First-principles data

| Compound | System | Theory | Remark | Oxygen-17 quadrupolar coupling C_Q [MHz] |
|---|---|---|---|---|
| am-InGaZnO4 | O atom (bonded to 2 Ga and 1 Zn; 3.30 Å from the defect) at interstitial H (charge +1; as a hydroxyl; nearest metals Zn at 2.2 Å, Zn at 2.4 Å, In at 2.5 Å, Ga at 2.7 Å and Ga at 2.8 Å) | LAK on r2SCAN geometries | such values missed their lab check; a learned potential made the glass | 6.01 |